Simulation summary

WC gives Zr8C3N5 (C2/m) (ordering with C2/m symmetry, 46% of pairs unlike) a density of states within about 0.4 eV of the Fermi level of 0.267 states/eV per atom.
PBEsol predicts that Sn2CGe (Cm) has a density of states within about 0.2 eV of the Fermi level of 0.079 states/eV per atom.